DFT results

formula, system, functional, remark, "theoretical bandgap shift upon doping, measured between the host-like band edges [eV]"
"1.4×10²¹ cm⁻³ Mg-doped GaAlAs2 (P-4m2 host, Al-site dopant fraction 12.5%)", "ordered alloy, periodically repeated neutral dopants, lattice constants fixed at the undoped r2SCAN values, no SOC", LAK on r2SCAN geometries, the same calculation in HSE06 missed its lab check, -0.047
"Sb-doped ZnTe (F-43m, 2.8×10²⁰ cm⁻³, 1.56% of Te sites substituted)", "regular array of uncharged dopant atoms, r2SCAN+rVV10-optimized cell of the undoped host, spin-orbit effects omitted", r2SCAN, the same calculation in HSE06 missed its lab check, -0.081
"Be-doped InSb (F-43m, 4.5×10²⁰ cm⁻³, 3.12% of In sites substituted)", "regular array of uncharged dopant atoms, r2SCAN+rVV10-optimized cell of the undoped host, spin-orbit effects omitted", LAK on r2SCAN geometries, the same calculation in HSE06 missed its lab check, 0.014
GaAlAs2 (P-4m2) with Cd on 3.12% of the Al sites (3.4×10²⁰ cm⁻³), "ordered alloy, periodic array of neutral dopants, at the undoped r2SCAN lattice, no spin-orbit coupling", r2SCAN, the same calculation in HSE06 missed its lab check, -0.077
2H-MoS2 (P63/mmc) containing 2.3×10²¹ cm⁻³ substitutional Te_S defects (6.25% of S sites), "non-SOC calculation, bulk layered phase, ordered array of charge-neutral dopants, undoped lattice constants from r2SCAN+rVV10", r2SCAN on r2SCAN+rVV10 geometries, the same calculation in HSE06 missed its lab check; other states lie between the host-like edges, -0.111
InP (F-43m) with 6.25% of the In atoms replaced by B (1.2×10²¹ cm⁻³), "regular array of uncharged dopant atoms, r2SCAN+rVV10-optimized cell of the undoped host, spin-orbit effects omitted", HSE06 on r2SCAN geometries, this method missed its lab check, -0.225
cubic SrTiO3 (Pm-3m) doped with Sn on 6.25% of the Ti sites (1.0×10²¹ cm⁻³), "periodic neutral impurities, r2SCAN lattice of the undoped host, spin-orbit coupling neglected", TASK on r2SCAN geometries, the same calculation in HSE06 missed its lab check; forms that distort the whole host were lower, 0.075
anatase TiO2 (I41/amd) containing 1.8×10²¹ cm⁻³ substitutional Sb on Ti sites (6.25% site fraction), "periodic neutral impurities, r2SCAN lattice of the undoped host, spin-orbit coupling neglected", LAK on r2SCAN geometries, the same calculation in HSE06 missed its lab check, 0.230
AlN (space group P6_3mc) doped with 6.7×10²⁰ cm⁻³ of S replacing 1.39% of the N atoms, "periodic charge-neutral dopants, lattice of the undoped crystal from r2SCAN, site point group m, no spin-orbit coupling", r2SCAN, not checked against measurements; other states lie between the host-like edges, 0.053
"O-doped BP (F-43m, 6.7×10²⁰ cm⁻³, 1.56% of P sites substituted)", "neutral dopant in a 3m configuration, repeated periodically, cell clamped at the dopant-free r2SCAN lattice, SO coupling ignored", LAK on r2SCAN geometries, not checked against measurements; other states lie between the host-like edges, 0.025
InAs (F-43m) with 6.25% of the In atoms replaced by Ca (1.1×10²¹ cm⁻³), "regular array of uncharged dopant atoms, r2SCAN+rVV10-optimized cell of the undoped host, spin-orbit effects omitted", HSE06 on r2SCAN geometries, this method missed its lab check, 0.233
"hexagonal wurtzite-phase CdS, space group P6₃mc (No. 186), with Al on 6.25% of the Cd sites (1.2×10^21 cm^-3)", "regular array of uncharged dopant atoms, r2SCAN+rVV10-optimized cell of the undoped host, spin-orbit effects omitted", HSE06 on r2SCAN geometries, this method missed its lab check, -0.195
2H-MoS2 (P63/mmc) containing 2.3×10²¹ cm⁻³ substitutional Sb_S defects (6.25% of S sites), "non-SOC calculation, bulk layered phase, ordered array of charge-neutral dopants, undoped lattice constants from r2SCAN+rVV10", HSE06 on r2SCAN+rVV10 geometries, "not checked against measurements; its carriers just fill a band of the ordered array, and might be free in a random alloy", -0.248
InGaZnO4 (R3m) with Re on 11.1% of the Ga sites (1.4×10²¹ cm⁻³), "crystal with Ga and Zn in separate layers, periodic array of neutral dopants, at the undoped r2SCAN lattice, site symmetry m, no spin-orbit coupling", TASK on r2SCAN geometries, "not checked against measurements; another form is close in energy, and other methods may prefer it; other states lie between the host-like edges", 0.161
"cubic SrTiO3:Ge (Pm-3m) with Ge_Ti on 3.7% of Ti sites, 6.2×10²⁰ cm⁻³", "periodic neutral impurities, r2SCAN lattice of the undoped host, spin-orbit coupling neglected", LAK on r2SCAN geometries, the same calculation in HSE06 missed its lab check, 0.014